Simulation summary

DFT (r2SCAN) run on CuScSeS in C2/m finished: hole mass (along b) = 0.24 m_e, hole mass (at 19° from [10−1]) = 0.60 m_e, hole mass (at 24° from [101]) = 1.3 m_e
DFT (r2SCAN) run on Sc7Ge2Te2 in Imm2 finished: states at the Fermi level per eV per atom of its element (Sc 3d) = 0.72, states at the Fermi level per eV per atom of its element (Ge 4s) = 0.008, states at the Fermi level per eV per atom of its element (Ge 4p) = 0.098, states at the Fermi level per eV per atom of its element (Te 5s) = 0.006, states at the Fermi level per eV per atom of its element (Te 5p) = 0.057
r2SCAN+rVV10 run on In3OCl7 in P3m1 finished: electron mass (in the ab plane) = 0.36 m_e, electron mass (along c) = 0.52 m_e
DFT (r2SCAN) run on TiFeRuIr in F4̄3m finished: mean Bader basin volume (Ti) = 8.6 Å³, mean Bader basin volume (Fe) = 10.2 Å³, mean Bader basin volume (Ru) = 17.0 Å³, mean Bader basin volume (Ir) = 20.2 Å³
r2SCAN+rVV10 run on KAl₂Br₈ in P1̄ finished: nearest neighbours (Al–Br) = 2.28 Å, nearest neighbours (K–Br) = 3.25 Å
hybrid DFT (HSE06) run on KSrMnBr₅ in C2/c finished: computed least direct gap = 4.96 eV
r2SCAN+rVV10 shifted to the HSE06 gap run on TiO(IO₃)₂ in Cmc2₁ finished: onset of direct absorption at 1 per μm = 3.90 eV, computed onset above band gap = 0.05 eV, onset of direct absorption at 10 per μm = 4.22 eV, direct absorption at 589 nm = 0.00 per μm, efficiency of an ideal solar cell 0.5 μm thick by direct absorption = 0.1 %
DFT (r2SCAN) run on Ruddlesden–Popper NaNdTiO₄ in P4/nmm finished: elastic constant (C11) = 225 GPa, elastic constant (C12) = 61.1 GPa, elastic constant (C13) = 99.9 GPa, elastic constant (C33) = 161 GPa, elastic constant (C44) = 53.2 GPa, elastic constant (C66) = 77.7 GPa
r2SCAN+rVV10 run on SrMnSb₂ in P4/nmm finished: sizes of spin moments (with spin-orbit coupling, Mn) = 4.13 μB
DFT (r2SCAN) run on Ca₂Pt₂Si in Fdd2 finished: formation energy = -1.1 eV per atom
r2SCAN+rVV10 run on ordered Mg₀.₅Hg₀.₅Se in R3m finished: hole mass (in the ab plane) = 0.48 m_e, hole mass (along c) = 3.9 m_e
DFT (r2SCAN) run on Ni3GaB in P63/mmc finished: elastic constant (C11) = 257 GPa, elastic constant (C12) = 168 GPa, elastic constant (C13) = 167 GPa, elastic constant (C33) = 317 GPa, elastic constant (C44) = 112 GPa
r2SCAN+rVV10 run on C₂₂H₁₉CuN₃O₅S in P1 finished: electron density of states mass = 14 m_e, effective density of conduction states at 300 K = 1.3e+21 per cm³, distance to the next conduction band of its spin = 0.32 eV, distance to the conduction bottom of the other spin = 0.31 eV, hole density of states mass = 12 m_e, effective density of valence states at 300 K = 1.1e+21 per cm³
r2SCAN+U run on NH₄CuCl₃ in P4̄m2 finished: nearest neighbours (N–H) = 1.03 Å, nearest neighbours (Cu–Cl) = 2.34 Å, nearest neighbours (H–Cl) = 2.36 Å
DFT (r2SCAN) run on WRu3 in P63/mmc finished: formation energy = -0.1 eV per atom
r2SCAN shifted to the HSE06 gap run on Tl₂MgNp₃O₁₂ in C2/m finished: computed onset above band gap = 0.07 eV, onset of direct absorption at 10 per μm = 3.98 eV, direct absorption at 589 nm = 0.00 per μm, efficiency of an ideal solar cell 0.5 μm thick by direct absorption = 3.0 %
DFT (r2SCAN) run on MnNp2N3 in Immm finished: absorption of a small sphere in water (400 to 700 nm) = 13 μm²/μm³, absorption of a small sphere in water (700 to 1350 nm) = 6.0 μm²/μm³
DFT (r2SCAN) run on beta-GaO(OH) finished: quadrupole coupling size (H) = 0.154 MHz, highest NQR line (H) = 0.119 MHz
DFT (r2SCAN) run on RuRh₂Pt in I4̄m2 finished: states at the Fermi level = 1.15 per eV per atom
DFT (r2SCAN) run on HfPdAu in C2/m finished: volume = 18 Å³ per atom
r2SCAN+U run on Mn3Cr3O8 in C2/m finished: energy above hull = 10 meV/atom, density = 4.90 g/cm³
DFT (r2SCAN) run on Ti₂Pd₃Au₃ in R32 finished: field gradient Vzz (Ti) = 0.20 ×10²¹ V/m², field gradient's asymmetry (Ti) = 0.00, quadrupole coupling size (Ti) = 1.17 MHz, highest NQR line (Ti) = 0.251 MHz, field gradient Vzz (Pd) = -6.30 ×10²¹ V/m², field gradient's asymmetry (Pd) = 0.02
DFT (r2SCAN) run on HfCu₃ in Pmmn finished: states at the Fermi level per eV per atom of its element (Hf 5d) = 1.10, states at the Fermi level per eV per atom of its element (Cu 3d) = 0.11
r2SCAN+U shifted to the HSE06 gap run on Ba7Cr(BO3)6 in P-1 finished: computed onset above band gap = 0.01 eV, onset of direct absorption at 10 per μm = 2.10 eV, efficiency of an ideal solar cell 0.5 μm thick by direct absorption = 23.6 %
DFT (r2SCAN) run on TiTa₂B₄ in Immm finished: unscreened plasma energy of free electrons = 4.44 eV, least unscreened plasma energy over polarisations = 4.20 eV, lowest plasmon = 23.40 eV, sunlight absorbed by an opaque piece = 43 %, daylight through a 10 nm film = 24 %, width of hyperbolic range = 0.00 eV
r2SCAN+U shifted to the HSE06 gap run on Sr2MnAlO5 in Ima2 finished: onset of direct absorption at 1 per μm = 3.08 eV, computed onset above band gap = 0.22 eV, onset of direct absorption at 10 per μm = 3.68 eV, direct absorption at 589 nm = 0.00 per μm, efficiency of an ideal solar cell 0.5 μm thick by direct absorption = 3.5 %
r2SCAN+U run on K₂Fe₂O(AsO₄)₂ in Pnma finished: distance to the next valence band of its spin = 0.39 eV
DFT (r2SCAN) run on AuSn3P2 in I4/mmm finished: shear modulus = 34.3 GPa, Young's modulus = 90.3 GPa, Poisson ratio = 0.31, density = 7.76 g/cm³, hydrostatic bulk modulus = 81.1 GPa, universal anisotropy index = 1.6
DFT (r2SCAN) run on UB₂ in P6/mmm finished: plasma frequency = 4.76 eV, rms Fermi velocity = 3.90 ×10⁵ m/s, resistivity times mean free path = 9.39 ×10⁻¹⁶ Ω m², lowest plasma frequency = 4.44 eV, highest plasma frequency = 4.91 eV, resistivity times mean free path along best axis = 9.06 ×10⁻¹⁶ Ω m²
r2SCAN+rVV10 run on TlReCl₆ in R3̄ finished: magnetic moment = 0.2 μB per atom
DFT (r2SCAN) run on Sr₂Ca₂Ni₃C₅ in C2/m finished: volume = 16 Å³ per atom
hybrid DFT (HSE06) run on Sr₂CuPtO₆ in I4/m finished: computed band gap = 0.0 eV